r²SCAN gives IrThK2O6 (Fm-3m, no. 225) a mean Bader charge (K) of 0.85 e, a mean Bader charge (Th) of 2.73 e, a mean Bader charge (Ir) of 2.36 e and a mean Bader charge (O) of -1.13 e. r²SCAN gives NbTmSr2O6 (Imm2, no. 44) a mean Bader charge (Sr) of 1.65 e, a mean Bader charge (Tm) of 2.16 e, a mean Bader charge (Nb) of 2.88 e and a mean Bader charge (O) of -1.39 e. r²SCAN+rVV10 predicts that C8H22I4N2Pb (P21/c, no. 14) has a mean Bader charge (N) of -1.12 e, a mean Bader charge (H) of 0.14 e, a mean Bader charge (Pb) of 1.01 e, a mean Bader charge (C) of 0.09 e and a mean Bader charge (I) of -0.62 e. r²SCAN+U predicts that pyroxene NiCaGe2O6 has a mean Bader charge (Ca) of 1.64 e, a mean Bader charge (Ni) of 1.39 e, a mean Bader charge (Ge) of 2.45 e and a mean Bader charge (O) of -1.32 e.